First-principles data

formula  space group  theory  remark  result
Cs2BeSiO4  Imm2  DFT-HSE06  -  calculated band gap 6.34 eV
BeB2Se4  I-42m, tetragonal  DFT-r2SCAN  -  volume 16.9 Å³/atom
CsFeSiO4  P31c, trigonal  r2SCAN+U  -  volume 17.2 Å³/atom
LiBeSi  Fmmm, orthorhombic  a learned potential, on a structure that the potential relaxed and DFT didn't  -  volume by a learned potential, on a structure that it relaxed and DFT didn't 12.15 Å³ per atom; formation energy by a learned potential, on a structure that it relaxed and DFT didn't -0.035 eV per atom; energy above rivals by a learned potential, on a structure that it relaxed and DFT didn't 112 meV per atom
CsKTe  Pbca, orthorhombic  DFT-r2SCAN  -  formation energy -1.24 eV/atom
EuPd2Bi2  P4/nmm, tetragonal  r2SCAN+rVV10  -  formation energy -0.63 eV/atom
Tl3TaTe4  I-43m  DFT-PBE  -  formation energy -0.31 eV/atom
AgFeCl5  P-1  r2SCAN+rVV10  -  density 3.08 g/cm³; energy above competing phases 27 meV/atom; cohesive energy 2.97 eV/atom
Ra3BaGe2  P2_1/m, monoclinic  r2SCAN+rVV10  -  bulk modulus 22 GPa
BaMg2Pt  Cmcm, orthorhombic  DFT-PBE  -  formation energy -0.59 eV/atom
Nd2CrN2S  Pmmn  DFT-r2SCAN  4f moments left out  net magnetic moment 0.00 μB/atom
L12 CrNi3  -  DFT-r2SCAN  -  density 8.62 g/cm³; cohesive energy 4.34 eV/atom; states at Fermi level 1.03 per eV per atom